Calculations on ZrSHBr (R3m) with DFT-LDA yield a computed Eg of 1.83 eV. With BEEF-vdW, we obtain for SmPdZn (P-62m) a N(E) within ~0.2 eV of EF of 3.481 states/eV per atom, a spin polarisation in the vicinity of the Fermi level of 90.16 % and a maximum atom-resolved spin moment of 5.541 μ_B. Calculations on a neutral Al vacancy in CaPt3Al2 (P6/mmm) (36-atom cell) with r2SCAN meta-GGA yield a N(E) within ~0.4 eV of EF of 0.322 states/eV per atom. With DFT (PBEsol), we obtain for a (110)-oriented Ta3NbMn2 surface (P4/mmm) (8.7 Å film) a WF of 4.57 eV.